Simulation summary

compound	space group	system	theory	remark	result
GeSe2	I41/amd	-	hybrid DFT (HSE06)	-	density of states within about 0.2 eV of the Fermi level 0.254 states/eV per atom
MnP-type PdSi	-	-	DFT (r2SCAN)	-	density of states within about 0.2 eV of the Fermi level 0.265 states/eV per atom
tetragonal Sc₂Pd₄ZnGa	P4/mmm	-	DFT (r2SCAN)	-	density of states within about 0.2 eV of the Fermi level 0.511 states/eV per atom
SrLuPt2Ga2	P-3m1	-	DFT (r2SCAN)	-	density of states within about 0.2 eV of the Fermi level 0.499 states/eV per atom; Drude plasma energy (mean over directions) 5.212 eV; Drude plasma energy (in the basal plane) 6.060 eV; Drude plasma energy (along c) 2.837 eV; resistivity times mean free path, ρλ (mean over directions) 12.88 10⁻¹⁶ Ω m²; resistivity times mean free path, ρλ (in the basal plane) 9.994 10⁻¹⁶ Ω m²
orthorhombic MgRhCuGa	Pmmm	-	hybrid DFT (HSE06)	doubtful: it relaxed to a cell whose proportions differ from the given one's by over 8%	density of states within about 0.2 eV of the Fermi level 0.319 states/eV per atom; mean Fermi velocity 8.405 10⁵ m/s
tetragonal Ta₂CuAl₅	P4/mmm	-	hybrid DFT (HSE06)	-	density of states within about 0.2 eV of the Fermi level 0.349 states/eV per atom
tetragonal YAu₂Si₂	I4/mmm	-	DFT (PBEsol)	-	density of states within about 0.2 eV of the Fermi level 0.236 states/eV per atom
tetragonal MgAg₄Zn₂Ga	P4/mmm	-	DFT (PBEsol)	-	density of states within about 0.2 eV of the Fermi level 0.237 states/eV per atom
trigonal Ta₄NbVC₃	P3m1	-	DFT (r2SCAN)	doubtful: the k-mesh, or the interpolation on it, may be too coarse	density of states within about 0.2 eV of the Fermi level 0.286 states/eV per atom
tetragonal SrGa₃Si	I4mm	using the SrAl₃Si cell parameters	LAK	doubtful	density of states within about 0.2 eV of the Fermi level 0.244 states/eV per atom
BaLaGa4	P6/mmm	-	hybrid DFT (HSE06)	-	density of states within about 0.2 eV of the Fermi level 0.282 states/eV per atom; shear modulus (Hill average) 42.59 GPa; Young's modulus (Hill average) 101.1 GPa; elastic constant C11 131.7 GPa; elastic constant C12 25.21 GPa; elastic constant C13 21.96 GPa
YScAg4	C2/m	-	SG4	-	density of states within about 0.2 eV of the Fermi level 0.406 states/eV per atom
orthorhombic PdNi₂AgSn₂	Cmmm	+1.6% (100) biaxial strain	AM05	-	density of states within about 0.2 eV of the Fermi level 0.506 states/eV per atom; energy relative to the unstrained cell 4.132 meV/atom; mean in-plane stress, positive in tension 2.443 GPa
orthorhombic La₃CuGe₃	Imm2	-	DFT (r2SCAN)	-	density of states within about 0.2 eV of the Fermi level 0.785 states/eV per atom
cubic CuAl	Pm3̄m	+2.4% equibiaxial strain in (001), other strain components zero	HISS	-	density of states within about 0.2 eV of the Fermi level 0.288 states/eV per atom; mean Fermi velocity 9.297 10⁵ m/s; mean in-plane stress, positive in tension 4.752 GPa
TaTiCrRu	P4mm	-	r2SCAN+rVV10	-	density of states within about 0.2 eV of the Fermi level 0.503 states/eV per atom; mean Fermi velocity 4.546 10⁵ m/s; spin polarisation near the Fermi level -54.98 %; largest spin moment on one atom 1.319 μB
tetragonal LaAgMgIn₄	P4/mmm	-	WC	-	density of states within about 0.2 eV of the Fermi level 0.442 states/eV per atom
InAl3NSb3	R3m	-	r2SCAN+rVV10	-	density of states within about 0.2 eV of the Fermi level 0.101 states/eV per atom
tetragonal RbF₂	I4/mmm	uniaxially strained by +3% along [100]	LDA (VWN)	-	density of states within about 0.2 eV of the Fermi level 1.348 states/eV per atom; mean Fermi velocity 1.311 10⁵ m/s
cubic MgYPdGa	F4̄3m	-	hybrid DFT (HSE06)	-	density of states within about 0.2 eV of the Fermi level 0.412 states/eV per atom; mean Fermi velocity 7.346 10⁵ m/s
tetragonal LuRuSn	P4/nmm	using the LaRuSn cell parameters	BEEF-vdW	-	density of states within about 0.2 eV of the Fermi level 0.771 states/eV per atom
tetragonal MoNiCu₂	P4mm	-	hybrid DFT (HSE06)	doubtful: the average over energy may be far from the value at the Fermi level itself, and can even change the other way	density of states within about 0.2 eV of the Fermi level 0.491 states/eV per atom
tetragonal SrMgGaGe₂	I4̄m2	-	LDA (VWN)	-	density of states within about 0.2 eV of the Fermi level 0.326 states/eV per atom
AlGeTe2	R-3m	-	WC+SOC	-	density of states within about 0.2 eV of the Fermi level 0.354 states/eV per atom; mean Fermi velocity 7.707 10⁵ m/s